| formula | symmetry | system | functional | remark | result |
|---|---|---|---|---|---|
| orthorhombic Ni₂Si | No. 62 | 0.2 at.% Si-rich | PBEsol + dilute-defect thermodynamics | the same calculation in r2SCAN missed its lab check on diffusion in compounds; a lower path may exist | effective E_a of diffusion by the divacancy mechanism at 300 °C, b direction, sum of formation and migration energies 3.79 eV |
| ZrAl | Cmcm | 0.2 at.% excess Al | PBEsol + dilute-defect thermodynamics | the same calculation in r2SCAN missed its lab check on diffusion in compounds; a lower path may exist | effective activation energy for divacancy-mediated diffusion along the c axis at 300 °C (formation + migration) 5.36 eV |
| tetragonal Al₃V | No. 139 | D0_22 structure, 0.2 at.% excess V | r2SCAN + dilute-defect thermodynamics | this method missed its lab check on diffusion in compounds; a lower path may exist; uses lower magnetic states in which it wasn't relaxed | effective activation energy for divacancy-mediated diffusion along the c axis at 300 °C (formation + migration) 6.47 eV; apparent activation energy for diffusion parallel to c by the Al interstitial mechanism at 300 °C, formation and migration energies combined 6.73 eV; apparent activation energy for diffusion parallel to c by the V interstitial mechanism at 300 °C, formation and migration energies combined 6.30 eV |
| orthorhombic Ni₅Al₃ | No. 65 | 0.2 at.% Ni excess, a < b | PBEsol + dilute-defect thermodynamics | the same calculation in r2SCAN missed its lab check on diffusion in compounds; a lower path may exist | effective activation energy for divacancy-mediated diffusion along the c axis at 300 °C (formation + migration) 3.55 eV; apparent activation energy for diffusion parallel to c by the Al interstitial mechanism at 300 °C, formation and migration energies combined 5.74 eV |
| tetragonal Mo₅Si₃ | No. 140 | 0.2 at.% Mo-rich | PBEsol + dilute-defect thermodynamics | the same calculation in r2SCAN missed its lab check on diffusion in compounds; a lower path may exist | effective activation energy for divacancy-mediated diffusion along the c axis at 300 °C (formation + migration) 4.46 eV |
| orthorhombic TiSi₂ | No. 70 | 0.2 at.% excess Si, axis setting a < b < c | PBEsol + dilute-defect thermodynamics | the same calculation in r2SCAN missed its lab check on diffusion in compounds; a lower path may exist | effective activation energy for divacancy-mediated diffusion along the a axis at 300 °C (formation + migration) 5.25 eV |